Crystal & Symmetry & Case & Theory & Remark & Result & experiment \\
\hline
Sc2TiAlO & P4/mmm & - & r2SCAN+D3(BJ) & doubtful: it includes the strain energy of another functional's geometry & heat of formation -1.50 eV per atom & - \\
GaW2C & #160 & (0001) plane strained biaxially by +1.2% & rSCAN & - & average DOS within approximately ±0.2 eV of the Fermi level 0.564 states/eV per atom; avg. Fermi velocity v_F 5.062 10⁵ m/s & - \\
Ca5B3O9F & Cm & +1.5% uniaxial strain along [010], other dimensions held & r2SCAN & - & theoretical minimum direct energy gap 4.849 eV & - \\
BaSe3 & Cmcm & - & r2SCAN & - & a-axis length 8.446 Å; unit cell dimension b 10.80 Å; c 6.009 Å; mass density 4.535 g/cm^3; average nearest-neighbor distance 2.596 Å & BaSe3 (BaS3 type, P-421m): density = 5.52 g/cm³ (X-ray powder diffraction) \\